Simulation summary

Crystal & Symmetry & Case & Functional & Result & measured \\
\hline
potassium dithioferrate (KFeS2) & C2/c, #15 & Se atom occupying a S lattice site, sublattice concentration 1/16 & GGA-PBE & largest spin moment on one atom 2.773 μB & - \\
SnSSe & C2, #5 & Sb atom occupying a Se lattice site (site 2 of 2), sublattice concentration 1/8 & MACE-MPA-0 (machine-learned potential) & substitution energy 1.33 eV & - \\
α-germanium monosulfide & - & I atom occupying a S lattice site, sublattice concentration 1/16 & rVV10 & theoretical widest gap near the Fermi level 1.156 eV; theoretical gap between filled and empty levels 0.000 eV & undoped GeS (Pnma): band gap = 1.8 eV (300 K) \\
Sr2CrO4Cl & Pbcm, #57 & - & HSEsol & theoretical gap between filled and empty levels 2.192 eV; largest spin moment on one atom 0.933 μB & - \\